With optB86b-vdW, we obtain for a parallel bilayer of MoSi2N4 in AbBcBbA BcCaCcB stacking (under a vertical pressure of 8 GPa, sites lettered from the bottom, anions in capitals) (remark: not checked against measurements) a vdW gap d_vdW (atomic plane to atomic plane) of 2.573 Å, an electrostatic potential of the top vacuum region relative to the bottom one of 359.3 mV, an interlayer shear frequency ω_S in the rigid-layer model of 31.8 cm^-1, a rigid-layer breathing mode frequency of 62.7 cm^-1 and an interlayer electrostatic potential difference (top minus bottom, averaged over each layer's atoms) of 350.9 mV.

With optB86b-vdW, we obtain for a bilayer of MoSSe (Se-Mo-S from the bottom) on MoSSe (S-Mo-Se from the bottom) in AbA BcB stacking (under a vertical pressure of 1 GPa, sites lettered from the bottom, anions in capitals) (remark: not checked against measurements; sensitive to the choice of valence shells) a vdW gap d_vdW (atomic plane to atomic plane) of 3.102 Å.

Calculations on a parallel bilayer of GaSe-type AlTe in AbbA BccB stacking (stacking listed bottom to top, anions in uppercase) with r²SCAN+rVV10 yield a vdW gap d_vdW (atomic plane to atomic plane) of 3.611 Å, an interlayer shear frequency ω_S in the rigid-layer model of 12.6 cm^-1 and a rigid-layer breathing mode frequency of 23.0 cm^-1.

With optB86b-vdW, we obtain for a SnSe2-supported SnSSe layer (Se-Sn-S upward) in AbC AcB registry (site order bottom to top, uppercase = anion, coherently strained layers) (remark: not checked against measurements; sensitive to the choice of valence shells) a vdW gap d_vdW (atomic plane to atomic plane) of 2.941 Å.

Calculations on a parallel bilayer of GaSe-type AlSe on GaSe in AbbA BccB stacking (site order bottom to top, uppercase = anion, coherently strained layers) with optB86b-vdW (remark: not checked against measurements; sensitive to the choice of valence shells) yield a vdW gap d_vdW (atomic plane to atomic plane) of 3.248 Å.

Calculations on a bilayer of GaSe-type GaInS2 (S-Ga-In-S from the bottom) on PtSe2 in AbC AccA stacking (sites lettered from the bottom, anions in capitals, strained to a common lattice) with r²SCAN+rVV10 (remark: not checked against measurements) yield a vdW gap d_vdW (atomic plane to atomic plane) of 3.108 Å, an electrostatic potential of the top vacuum region relative to the bottom one of -277.1 mV, an interlayer shear frequency ω_S in the rigid-layer model of 15.3 cm^-1, a rigid-layer breathing mode frequency of 25.2 cm^-1 and a net number of electrons transferred per unit area from the lower layer to the upper layer of -4.08 ×10¹² cm⁻².

Calculations on a SnS2-supported HfSSe layer (S-Hf-Se upward) in AbC AcB registry (site order bottom to top, uppercase = anion, coherently strained layers) with rev-vdW-DF2 (remark: not checked against measurements; sensitive to the choice of valence shells) yield a vdW gap d_vdW (atomic plane to atomic plane) of 3.032 Å.